DFT results

melt-quenched amorphous Ge35As30Se35 / r2SCAN+rVV10 (remark: a learned potential made the glass) / harmonic heat capacity (500 K) 0.323 J/(g K) / harmonic heat capacity (600 K) 0.325 J/(g K)
amorphous Zn48Mg30In12Ga10 oxide / r2SCAN+rVV10 (remark: a learned potential made the glass) / harmonic heat capacity (500 K) 0.618 J/(g K) / harmonic heat capacity (600 K) 0.636 J/(g K)
melt-quenched amorphous (Al2O3)0.481(SiO2)0.519 / r2SCAN with HSE06's shift (remark: a learned potential made the glass) / calculated Tauc gap 5.981 eV / refractive index at 633 nm 1.612
melt-quenched amorphous (GeO2)0.723(Bi2O3)0.205(SiO2)0.072 / r2SCAN+rVV10 (remark: a learned potential made the glass) / harmonic heat capacity (500 K) 0.423 J/(g K) / harmonic heat capacity (600 K) 0.439 J/(g K)
amorphous As38Ge32Te30 / r2SCAN+rVV10 (remark: a learned potential made the glass) / harmonic heat capacity (100 K) 0.198 J/(g K) / harmonic heat capacity (150 K) 0.234 J/(g K) / harmonic heat capacity (200 K) 0.251 J/(g K) / harmonic heat capacity (250 K) 0.260 J/(g K) / harmonic heat capacity (300 K) 0.265 J/(g K) / harmonic heat capacity (400 K) 0.270 J/(g K)
melt-quenched amorphous As13Sb31Se56 / r2SCAN+rVV10 (remark: a learned potential made the glass) / electronic dielectric constant 10.6 / static dielectric constant 26.8
melt-quenched amorphous (SnO2)0.849(Al2O3)0.038(In2O3)0.038(ZnO)0.075 / r2SCAN+rVV10 (remark: a learned potential made the glass) / mean Born charge (Al) 2.93 e / mean Born charge (In) 3.38 e / mean Born charge (O) -2.06 e / mean Born charge (Sn) 4.09 e / mean Born charge (Zn) 2.31 e
amorphous LaAlO3, F on O's site, mean over sites / HSE06 (remark: this method missed its lab check; a learned potential made the glass; only 1 of 6 sites gave a value) / vertical level above valence band (charge 0 to -1) 5.58 eV / vertical level below conduction band (charge 0 to -1) -0.29 eV
melt-quenched amorphous (ZnO)0.444(SnO2)0.386(In2O3)0.17 / r2SCAN+rVV10 (remark: a learned potential made the glass; this method failed its lab check; its conductivities tend to be low) / Allen-Feldman thermal conductivity (600 K) 0.905 W/(m K)
melt-quenched amorphous (Ta2O5)0.426(PbO)0.529(Nb2O5)0.044 / r2SCAN+rVV10 (remark: a learned potential made the glass) / mean Born charge (Nb) 5.74 e / mean Born charge (O) -2.49 e / mean Born charge (Pb) 3.24 e / mean Born charge (Ta) 5.78 e
melt-quenched amorphous Sn9Sb23Te68 / r2SCAN+rVV10 (remark: a learned potential made the glass; this method failed its lab check; its conductivities tend to be low) / Allen-Feldman thermal conductivity at 300 K 0.167 W/(m K) / thermal diffusivity at 300 K 0.145 mm²/s
amorphous Hf47Si31Zr22 oxynitride with 33% N / r2SCAN+rVV10 (remark: a learned potential made the glass; this method failed its lab check; its conductivities tend to be low) / Allen-Feldman thermal conductivity (100 K) 0.347 W/(m K) / Allen-Feldman thermal conductivity (150 K) 0.485 W/(m K) / Allen-Feldman thermal conductivity (200 K) 0.593 W/(m K) / Allen-Feldman thermal conductivity (250 K) 0.675 W/(m K) / Allen-Feldman thermal conductivity (400 K) 0.816 W/(m K) / Allen-Feldman thermal conductivity (500 K) 0.863 W/(m K)
melt-quenched amorphous Si38Se62 / r2SCAN with HSE06's shift (remark: a learned potential made the glass; this method failed a lab check: Tauc gap, between like materials) / calculated Tauc gap 2.511 eV
melt-quenched amorphous (SiO2)0.667(K2O)0.193(Na2O)0.14 / r2SCAN+rVV10 (remark: a learned potential made the glass) / density 2.37 g/cm³
melt-quenched amorphous (SiO2)0.66(CaO)0.34 / r2SCAN+rVV10 (remark: a learned potential made the glass; this method failed its lab check; its conductivities tend to be low) / Allen-Feldman thermal conductivity (100 K) 0.436 W/(m K) / Allen-Feldman thermal conductivity (150 K) 0.591 W/(m K) / Allen-Feldman thermal conductivity (200 K) 0.693 W/(m K) / Allen-Feldman thermal conductivity (250 K) 0.765 W/(m K) / Allen-Feldman thermal conductivity (400 K) 0.889 W/(m K) / Allen-Feldman thermal conductivity (500 K) 0.933 W/(m K)
a-Mo60W40 (at.%) / r²SCAN (remark: a learned potential made the glass; some cells are partly ordered; this method failed its lab check) / total thermal conductivity (600 K) 14.3 W/(m K)
melt-quenched amorphous La40O60 (at.%), thallium-on-lanthanum substitution, mean over sites / HSE06 (remark: this method failed its lab check; a learned potential made the glass) / transition level above valence band (+1/0) 0.55 eV / transition level below conduction band (+1/0) 4.20 eV / transition level above valence band (0/-1) 2.59 eV / transition level below conduction band (0/-1) 2.16 eV / transition level above valence band (-1/-2) 1.63 eV / transition level below conduction band (-1/-2) 3.13 eV
a-Fe69Zr19Sc12 / r²SCAN (remark: a learned potential made the glass) / harmonic heat capacity (100 K) 0.249 J/(g K) / harmonic heat capacity (150 K) 0.320 J/(g K) / harmonic heat capacity (200 K) 0.354 J/(g K) / harmonic heat capacity (250 K) 0.371 J/(g K) / harmonic heat capacity (300 K) 0.382 J/(g K) / harmonic heat capacity (400 K) 0.393 J/(g K)
melt-quenched amorphous (Ta2O5)0.56(Nb2O5)0.3(Bi2O3)0.14 / r2SCAN+rVV10 (remark: a learned potential made the glass; this method failed its lab check; its conductivities tend to be low) / Allen-Feldman thermal conductivity at 300 K 0.631 W/(m K) / thermal diffusivity at 300 K 0.295 mm²/s
melt-quenched amorphous (SiO2)0.795(Al2O3)0.205 / r2SCAN+rVV10 (remark: a learned potential made the glass; this method failed its lab check; its conductivities tend to be low) / Allen-Feldman thermal conductivity (100 K) 0.450 W/(m K) / Allen-Feldman thermal conductivity (150 K) 0.637 W/(m K) / Allen-Feldman thermal conductivity (200 K) 0.769 W/(m K) / Allen-Feldman thermal conductivity (250 K) 0.864 W/(m K) / Allen-Feldman thermal conductivity (400 K) 1.03 W/(m K) / Allen-Feldman thermal conductivity (500 K) 1.09 W/(m K)
melt-quenched amorphous Ag16Si26S58 / r2SCAN+rVV10 (remark: a learned potential made the glass) / mean Born charge (Ag) 1.01 e / mean Born charge (S) -1.48 e / mean Born charge (Si) 2.70 e
melt-quenched amorphous Ge35Te34S31 / r2SCAN+rVV10 (remark: a learned potential made the glass; this method failed its lab check; its conductivities tend to be low) / Allen-Feldman thermal conductivity (100 K) 0.130 W/(m K) / Allen-Feldman thermal conductivity (150 K) 0.139 W/(m K) / Allen-Feldman thermal conductivity (200 K) 0.142 W/(m K) / Allen-Feldman thermal conductivity (250 K) 0.144 W/(m K) / Allen-Feldman thermal conductivity (400 K) 0.147 W/(m K) / Allen-Feldman thermal conductivity (500 K) 0.147 W/(m K)
melt-quenched amorphous (SnO2)0.486(ZnO)0.384(Ga2O3)0.13 / r2SCAN with HSE06's shift (remark: a learned potential made the glass) / refractive index at 633 nm 2.025
melt-quenched amorphous Si0.53Al0.47O0.706N0.706 / r2SCAN+rVV10 (remark: a learned potential made the glass) / Cahill-Pohl minimum thermal conductivity at 300 K 1.5 W/(m K) / Cahill-Pohl minimum thermal conductivity at high temperature 2.0 W/(m K) / longitudinal speed of sound 8.59 km/s / transverse speed of sound 4.85 km/s